formula & case & method & remark & NQCC C_Q for Ga-71 [MHz] & quadrupole asymmetry parameter η \\
\hline
reduced-density amorphous InGaZnO$_4$ (ρ = 4.75 g cm⁻³) & Ga atom (bonded to 4 O; 3.87 Å from the defect) at interstitial H (charge -1; as a hydroxyl; nearest metals Zn at 2.3 Å, Ga at 2.3 Å, In at 2.6 Å, In at 2.8 Å and In at 2.8 Å) & DFT-r2SCAN & such values missed their lab check; a learned potential made the glass; it may ionize in a larger cell; metals trap two of the electrons, and in HSE06 such forms are almost never as stable as charge +1; includes a lasting rearrangement of the glass & 22.4 & 0.68 \\